[HISS] interstitial carbon near the 4H-SiC(11-20)/SiO2 interface, 0.9 Å into the amorphous SiO2 from interface 1, bonded to 1 C + 1 O at charge +2, bonded to 1 O at charge -2 (remark: one site in one model; a metastable level in HSE06; includes a wider rearrangement of the stack; the defect moves or rebonds away from this site; the same calculation in HSE06 missed its lab check): thermodynamic transition level ε(+1/0) relative to the 4H-SiC valence band maximum = 0.04 eV
[TASK] threefold-coordinated Si atom with one dangling bond and three C neighbours, near the interface between Al2O3 and 4H-SiC(0001), 0.9 Å deep in 4H-SiC, interface 1, Si-face (0001) 4H-SiC/Al2O3 (remark: one site in one model; the same calculation in HSE06 failed its lab check): thermodynamic transition level ε(+1/0) relative to the 4H-SiC valence band maximum = 1.27 eV, thermodynamic transition level ε(0/-1) relative to the 4H-SiC valence band maximum = 2.25 eV